HSE06 predicts that the (11-20) surface of Sc2GeN [P63/mmc] (8.0 Å film) (remark: doubtful: it includes the strain energy of another functional's geometry) has a surface energy of 1.6 J/m2.

PET-MAD-S 1.6 (machine-learned potential) predicts that the (110) surface of BaSr2Ca3 [P4/mmm] (9.7 Å film) (remark: doubtful: the cells may differ in a second way, such as a distortion that only some of them made, so their differences needn't come from the stated change) has a surface energy of 0.4 J/m2.

GAM predicts that the (110) surface of AgCu5Zn4 [P4/mmm] (8.3 Å film) (remark: doubtful: it includes the strain energy of another functional's geometry) has a surface energy of 1.1 J/m2.

HSE03 predicts that the (101) surface of WPt5Zn4 [P4/mmm] (5.5 Å film) (remark: doubtful: it includes the strain energy of another functional's geometry) has a surface energy of 1.7 J/m2.